First-principles data

We ran HSE06 on a (11-20) film of RuCo2PtAl4 (about 8 Å thick ({110} on the underlying cubic axes), with Ga for the outermost Al) and found that its vacuum work function is 4.8 eV.
We ran r²SCAN on Ga substituting for Zn in La2Ir4ZnGe3 [P-4m2] (1 in 4) and found that its density of states within about 0.4 eV of the Fermi energy is 0.515 states/eV per atom.
When Lu_Y in orthorhombic Y2Co3ZnGe4 [No. 21] (sublattice concentration 1/6) is calculated with r²SCAN, the energy of substitution is 0.4 eV.
We ran LDA on trigonal ordered Mg0.25Cd0.75Se0.25Te0.75(11-20) [No. 156] (11.3 Å thick) (remark: doubtful: it includes the strain energy of another functional's geometry) and found that its E_surf is 0.4 J m⁻².
When Pd4Ni2Ge2Si [Amm2] is calculated with HSE06 (remark: doubtful: it includes the strain energy of another functional's geometry), the formation energy per atom is -0.7 eV/atom.
We ran HSE06 on orthorhombic Mn2Fe4CoNi2Pd3 [No. 25] (remark: doubtful: it includes the strain energy of another functional's geometry) and found that its energy relative to the composition-weighted average of Mn2Fe4CoNi5 and Mn2Fe4CoPd5 in their Pmm2 forms is -66.55 meV per atom.
When neutral V_Bi in tetragonal Ca2BiAs [No. 123] (calculated in a cell of 32 atoms) is calculated with r²SCAN, the density of states within about 0.4 eV of the Fermi energy is 0.414 states/eV per atom.
We ran PBEsol+D3(BJ) on a neutral Ga vacancy (next to 4 P) in In4Ga2P5As [Pm] (24-atom cell) (remark: doubtful: the moment doesn't fit the electron count, so bands are partly filled on this k-mesh) and found that its net magnetic moment of the simulation cell (spin only) is 1.17 Bohr magnetons and its maximum spin magnetic moment on a single atom is 0.177 Bohr magnetons.
When tetragonal CaFeCoC2(100) [No. 119] (6.8 Å thick) is calculated with PBEsol, the valence band maximum below the vacuum level is 4.4 eV.
When tetragonal Ca3W2N6(101) [No. 139] (3.8 Å thick) is calculated with r²SCAN, the average nearest-neighbour interatomic distance is 2.010 angstrom, the height difference between the highest and lowest nuclei in the film is 3.437 angstrom and the smallest interatomic separation is 1.808 angstrom.
When triclinic ordered In0.1Al0.9Sb [No. 1] is calculated with r²SCAN, the cell length a is 4.397 angstrom, the unit-cell parameter b is 7.617 angstrom and the c lattice constant is 18.08 angstrom.
We ran LDA on orthorhombic BeHg2Te3(100) [No. 36] (6.5 Å thick) and found that its electron affinity (EA) is 4.2 eV.